First-principles data

Compound; Symmetry; Case; Theory; Remark; Photon energy at which the absorption coefficient reaches 1 μm⁻¹ [eV]
monoclinic K₂CuAuBr₆; P2₁/c; gap: HSE06, wavelength: 1550, thickness: 500; r2SCAN+rVV10 with independent particles and HSE06's gap, where absorption reaches 1 per μm; by direct transitions alone, 0.06 eV above the indirect gap; 0.72
hexagonal cadmium(II) selenide; -; gap: G0W0, wavelength: 589, thickness: 500; r2SCAN+rVV10 with independent particles and G0W0's gap, where absorption reaches 1 per μm; -; 1.85